Computed values

Zn3PtNb2 (P63/mmc) by DFT (r2SCAN) → real permittivity ε′ at 633 nm -3.0, ε2 at 633 nm 21
Ni7Mn (Fm-3m) by DFT (r2SCAN) → real permittivity ε′ at 633 nm -8.8, ε2 at 633 nm 19
Cd2YbSb2 (P-3m1) by r2SCAN+rVV10 → real permittivity ε′ at 633 nm 18, ε2 at 633 nm 5.6
AlPdSr (Pbcm) by DFT (r2SCAN) → real permittivity ε′ at 633 nm -5.6, ε2 at 633 nm 18
barium pernitride (I4/mmm) by DFT (r2SCAN) → real permittivity ε′ at 633 nm -6.2, ε2 at 633 nm 7.5
NiCa2Sr (Cmcm) by r2SCAN+rVV10 → real permittivity ε′ at 633 nm -8.6, ε2 at 633 nm 12
La2Sn3Bi3 (Pmmm) by r2SCAN+rVV10 → real permittivity ε′ at 633 nm -10, ε2 at 633 nm 22
Hf2MgC (P63/mmc) by DFT (r2SCAN) → real permittivity ε′ at 633 nm -1.7, ε2 at 633 nm 13
In2La (Fd-3m) by DFT (r2SCAN) → real permittivity ε′ at 633 nm -2.6, ε2 at 633 nm 29
ZnAg5 (R-3c) by DFT (r2SCAN) → real permittivity ε′ at 633 nm -22, ε2 at 633 nm 4.8
Ni4YAs2 (P42/mnm) by DFT (r2SCAN) → real permittivity ε′ at 633 nm -2.3, ε2 at 633 nm 15
Pt4Ag (Immm) by DFT (r2SCAN) → real permittivity ε′ at 633 nm -20, ε2 at 633 nm 23
HfUN2 (R-3m) by DFT (r2SCAN) → real permittivity ε′ at 633 nm -4.0, ε2 at 633 nm 10
GaPt4Sc2Si (Amm2) by DFT (r2SCAN) → real permittivity ε′ at 633 nm 7.9, ε2 at 633 nm 21
Rh2Ga5 (C2/c) by DFT (r2SCAN) → real permittivity ε′ at 633 nm 2.7, ε2 at 633 nm 26
ZnPd2Zr3 (P4/mmm) by DFT (r2SCAN) → real permittivity ε′ at 633 nm -7.6, ε2 at 633 nm 16